Computed values

crystal; symmetry; case; method; remark; result
SrYAgTe3; P21/m; -; r2SCAN+rVV10; -; "per-axis rms displacement of Ag atoms from equilibrium at 298 K 0.143 Å; per-axis rms displacement of Sr atoms from equilibrium at 298 K 0.118 Å; per-axis rms displacement of Y atoms from equilibrium at 298 K 0.103 Å; per-axis rms displacement of Te atoms from equilibrium at 298 K 0.107 Å"
PtP2O7 (platinum(IV) pyrophosphate); P21/c; hole carriers; HSE06+SOC; -; "Seebeck coefficient S at room temperature and doping concentration 1e+18 cm⁻³ 636 μV/K; Seebeck coefficient S at room temperature and doping concentration 1e+19 cm⁻³ 438 μV/K; Seebeck coefficient S at room temperature and doping concentration 1e+20 cm⁻³ 246 μV/K; Seebeck coefficient S at room temperature and doping concentration 1e+21 cm⁻³ 79 μV/K"
CaLu2O4; Pnma; hole carriers; r2SCAN+SOC; -; "Seebeck coefficient S at room temperature and doping concentration 1e+18 cm⁻³ 642 μV/K; Seebeck coefficient S at room temperature and doping concentration 1e+19 cm⁻³ 444 μV/K; Seebeck coefficient S at room temperature and doping concentration 1e+20 cm⁻³ 256 μV/K; Seebeck coefficient S at room temperature and doping concentration 1e+21 cm⁻³ 103 μV/K"
Ga2S3 (digallium trisulfide); R-3m; -; r2SCAN+SOC; The undoped crystal's own electrons and holes change the coefficient by 10 μV/K or more up to 10¹⁹ per cm³ at 600 K and up to 10²⁰ at 900 K, and the second set's often at heavier doping and lower temperature too. Those values, of which some even have their sign reversed, hang on the gap, and on giving electrons and holes the same relaxation time. r2SCAN usually makes a gap too narrow. HSE06 gives these bands a gap of 1.01 eV; "ratio of electrical conductivity to relaxation time at room temperature without doping 0.00031 ×10¹⁸ per Ω m s; ratio of electrical conductivity to relaxation time at 600 K without doping 0.12 ×10¹⁸ per Ω m s; ratio of electrical conductivity to relaxation time at 900 K without doping 1.1 ×10¹⁸ per Ω m s"
Ag2FeGeS4; I-4; absolute temperature 300 K; r2SCAN meta-GGA; -; "cubic-to-harmonic force ratio in percent at classical thermal displacements 22; percentage of the inverse lifetime of heat-carrying phonons due to four-phonon collisions 30; percentage of lattice thermal conductivity from wave-like tunnelling 15"
orthorhombic scandium tungstate; -; conduction electrons; HSE06 hybrid DFT; -; "Seebeck coefficient S at T = 600 K and doping concentration 1e+18 cm⁻³ -687 μV/K; Seebeck coefficient S at T = 600 K and doping concentration 1e+19 cm⁻³ -489 μV/K; Seebeck coefficient S at T = 600 K and doping concentration 1e+20 cm⁻³ -292 μV/K; Seebeck coefficient S at T = 600 K and doping concentration 1e+21 cm⁻³ -110 μV/K"
BaZnCl4; Pbcn; -; r2SCAN+rVV10; -; "mean Ba on-site force constant 71 N/m; mean Zn on-site force constant 126 N/m; mean Cl on-site force constant 68 N/m"
BaMg(CO3)2; R-3c; electrons; HSE06+SOC; -; "Seebeck coefficient S at T = 600 K and doping concentration 1e+18 cm⁻³ -608 μV/K; Seebeck coefficient S at T = 600 K and doping concentration 1e+19 cm⁻³ -411 μV/K; Seebeck coefficient S at T = 600 K and doping concentration 1e+20 cm⁻³ -226 μV/K; Seebeck coefficient S at T = 600 K and doping concentration 1e+21 cm⁻³ -82 μV/K"
Sr5Al9; R-3m; -; r2SCAN meta-GGA; -; "u_rms of Sr along c at 298 K 0.110 Å; u_rms of Sr perpendicular to c at 298 K 0.099 Å; u_rms of Al along c at 298 K 0.098 Å; u_rms of Al perpendicular to c at 298 K 0.100 Å"
Zn2GaCr3Se8; R-3m; absolute temperature 600 K; r2SCAN meta-GGA; -; "cubic-to-harmonic force ratio in percent at classical thermal displacements 24; percentage of the inverse lifetime of heat-carrying phonons due to four-phonon collisions 10; percentage of lattice thermal conductivity from wave-like tunnelling 7"
Sr4Nb3VO12; Im-3m; V 2p3/2 core level; r2SCAN+U; -; EB referred to the Fermi level 514.99 eV
As2P; C2/m; -; r2SCAN+rVV10; -; "As-projected ⟨ωph⟩ 163 cm⁻¹; P-projected ⟨ωph⟩ 287 cm⁻¹"